Computed values

In experiments on Cu (Fm-3m), the Poisson's ratio is 0.34 (isotropic), the longitudinal speed of sound is 4.6 km/s (plate (bulk) velocity), the transverse speed of sound is 2.27 km/s (approximate) and the Debye temperature is 315 K (fcc).
Task: estimate the DFT (PBEsol) result for Cu (space group Fm-3m).
Answer: Voigt-Reuss-Hill Poisson ratio ν_VRH 0.342, longitudinal acoustic velocity (polycrystalline average) 5.113 km/s, S-wave velocity of the polycrystalline material 2.508 km/s and Θ_D (elastic) 373.1 K